Formula, Space group, Method, Remark, Result
LaBN2, "R-3m, rhombohedral", GGA-PBEsol, -, elastic stiffness constant C13 75.37 GPa; elastic stiffness constant C33 196.3 GPa; elastic stiffness constant C44 10.36 GPa; Poisson's ratio (Hill) 0.385
Sc3FeRh2, "P4/mmm, tetragonal", GGA-PBEsol, -, elastic stiffness constant C13 89.42 GPa; elastic stiffness constant C33 246.0 GPa; elastic stiffness constant C44 49.73 GPa; maximum local spin moment 0.256 Bohr magnetons; Poisson's ratio (Hill) 0.316; longitudinal wave velocity of the polycrystalline aggregate 5.597 km/s
CaLa2ZrO6, "R-3, rhombohedral", GGA-PBEsol, -, elastic stiffness constant C13 40.14 GPa; elastic stiffness constant C33 139.3 GPa; elastic stiffness constant C44 47.74 GPa; Poisson's ratio (Hill) 0.263; longitudinal wave velocity of the polycrystalline aggregate 5.520 km/s; shear sound speed (polycrystalline) 3.129 km/s
Lu2SiS, "R-3m, rhombohedral", HSE, -, elastic stiffness constant C13 46.25 GPa; elastic stiffness constant C33 138.0 GPa; elastic stiffness constant C44 66.91 GPa; Poisson's ratio (Hill) 0.228; longitudinal wave velocity of the polycrystalline aggregate 4.202 km/s; shear sound speed (polycrystalline) 2.495 km/s
TaZnGaSi, I-4m2, HISS, -, elastic stiffness constant C13 66.95 GPa; elastic stiffness constant C33 285.4 GPa; elastic stiffness constant C44 91.76 GPa; Poisson's ratio (Hill) 0.239; longitudinal wave velocity of the polycrystalline aggregate 5.463 km/s; shear sound speed (polycrystalline) 3.199 km/s
Rb2KAt3, "P-3m1, trigonal", DFT-LDA, -, elastic stiffness constant C13 11.71 GPa; elastic stiffness constant C33 17.71 GPa; elastic stiffness constant C44 11.87 GPa; Poisson's ratio (Hill) 0.300; longitudinal wave velocity of the polycrystalline aggregate 2.103 km/s; shear sound speed (polycrystalline) 1.124 km/s
KNaAsH, "P3m1, trigonal", HISS, -, elastic stiffness constant C13 3.24 GPa; elastic stiffness constant C33 28.30 GPa; elastic stiffness constant C44 3.73 GPa; Poisson's ratio (Hill) 0.288; longitudinal wave velocity of the polycrystalline aggregate 3.500 km/s; shear sound speed (polycrystalline) 1.910 km/s
SrSnTe2, "R-3m, rhombohedral", GGA-PBEsol, -, elastic stiffness constant C13 32.22 GPa; elastic stiffness constant C33 61.74 GPa; elastic stiffness constant C44 36.87 GPa; Poisson's ratio (Hill) 0.262; longitudinal wave velocity of the polycrystalline aggregate 3.540 km/s; shear sound speed (polycrystalline) 2.010 km/s
TiZn2Ge, "P4/mmm, tetragonal", GGA-PBEsol, -, elastic stiffness constant C13 74.36 GPa; elastic stiffness constant C33 180.2 GPa; elastic stiffness constant C44 71.81 GPa; direction-averaged Drude plasma frequency 5.261 eV; ω_p (basal plane) 5.465 eV; c-axis Drude plasma frequency 4.827 eV
HgHfF6, "R-3, rhombohedral", r²SCAN, doubtful: it relaxed to a cell whose proportions differ from the given one's by over 8%, elastic stiffness constant C13 13.41 GPa; elastic stiffness constant C33 37.15 GPa; elastic stiffness constant C44 20.44 GPa; Poisson's ratio (Hill) 0.165; longitudinal wave velocity of the polycrystalline aggregate 1.937 km/s; shear sound speed (polycrystalline) 1.227 km/s
TiZrInGa, P4mm, GGA-PBEsol, -, elastic stiffness constant C13 78.78 GPa; elastic stiffness constant C33 180.5 GPa; elastic stiffness constant C44 88.26 GPa; direction-averaged Drude plasma frequency 4.104 eV; ω_p (basal plane) 4.659 eV; c-axis Drude plasma frequency 2.666 eV
HfTiTaSn, "P4mm, tetragonal", GGA-PBEsol, -, elastic stiffness constant C13 103.2 GPa; elastic stiffness constant C33 191.9 GPa; elastic stiffness constant C44 85.39 GPa; direction-averaged Drude plasma frequency 3.789 eV; ω_p (basal plane) 3.879 eV; c-axis Drude plasma frequency 3.604 eV